MnNi8Cu2 (C2/m); DFT (PBEsol); formation enthalpy: -0.01 eV atom⁻¹
ordered Mg0.125Zn0.875Te (I-42m); HLE17; calculated direct gap Eg,dir: 2.004 eV
Rb2K2CdBi2 (R-3m); B3PW91; calculated VBM–CBM gap: 1.26 eV
Be2Cd3SSe4 (I-4m2), -1.5% biaxial strain in the (001) plane; DFT (PBEsol); calculated VBM–CBM gap: 0.90 eV
Ti3GaN (Cmcm); DFT (PBEsol) (remark: without LO-TO splitting); ω_max(Γ): 620 cm⁻¹
C14H20MnN2O10 (P-1); HSE06+D3(BJ); Hill shear modulus: 7.32 GPa; Young's modulus (Voigt–Reuss–Hill average): 19.27 GPa; largest local magnetic moment (spin contribution): 4.473 Bohr magnetons; νH: 0.315
Ta4VMn5 (P4/mmm), +1% isotropic strain within the (001) plane; r2SCAN meta-GGA; volume: 13.9 Å3/atom
NaLi2MoF6 (R-3); DSH; largest local magnetic moment (spin contribution): 2.681 Bohr magnetons